With r²SCAN+rVV10, we obtain for the reaction Ge-S + H2 → Ge-H + H-S of one molecule with one Ge-S bond in amorphous GeS2 (at one 2.33 Å bond picked for a low transition state, with the attacked Ge bonded to 4 S, and the leaving S to 3 Ge at angles of 76° and 81° to the bond, with the molecule beside it, before it reacts) (remark: a learned potential made the glass) a Ge···S separation of the attacked centre and the leaving atom of 2.34 angstrom, a Ge···H separation of the attacked centre and the guest molecule's attacking atom of 4.62 angstrom, a H···H distance (attacking atom of the molecule to transferred atom) of 0.75 angstrom and a distance between the leaving S and the transferred H of 3.15 angstrom.